Simulation summary

Ti3NbAl2C2 (space group P3m1); r²SCAN; computed band gap Eg: 0.0 eV
Ag2ZnSiTeS3 (space group Cm); HSE; computed band gap Eg: 1.6 eV